Computed values

We ran HISS on LuLiSTe (space group P3m1) and found that its calculated smallest direct gap is 3.933 eV, its hole mass (harmonic mean over directions) is 0.354 m_e, its shear modulus (Hill average) is 19.41 GPa, its Young's modulus (Hill average) is 50.78 GPa, its elastic constant C11 is 92.00 GPa and its elastic constant C12 is 28.24 GPa.
When Pb5SSe3Te (space group I4mm) is calculated with rVV10, the calculated smallest direct gap is 0.504 eV.
We ran hybrid DFT (HSE06) on Th2N2Se (space group P-3m1) (+2% [1-100] uniaxial strain, lateral dimensions fixed) and found that its calculated smallest direct gap is 2.439 eV.
When ScI3 (space group R-3) is calculated with DFT (PBEsol), the calculated smallest direct gap is 2.198 eV.